Formula & Symmetry & Method & Formation energy [eV per atom] \\
\hline
MoMgO & P2_1/m & DFT-r2SCAN & -1.9 \\
HfPt4Al & I4/mmm & DFT-r2SCAN & -1.1 \\
Mg3O2Se & Imm2 & r2SCAN+rVV10 & -2.4 \\
HfIn2O5 & Cmcm & DFT-r2SCAN & -2.5 \\
ThLaCaB3N6 & P-1 & r2SCAN+rVV10 & -1.6 \\
MgHgNi2O4 & P-3m1 & r2SCAN+U & -1.5 \\
Ti4ScLuLi8Te13 & P3m1 & DFT-r2SCAN & -1.1 \\
GeRu2O5 & Pmn2_1 & DFT-r2SCAN & -1.3 \\
Fe5Mn5Si6 & Amm2 & DFT-r2SCAN & -0.3 \\
ZrCoPd2 & Fm-3m & DFT-r2SCAN & -0.3 \\
BiPtAlSe4 & Pm & r2SCAN+rVV10 & -0.5 \\
AgRuTaO5 & P21/c & DFT-r2SCAN & -1.8 \\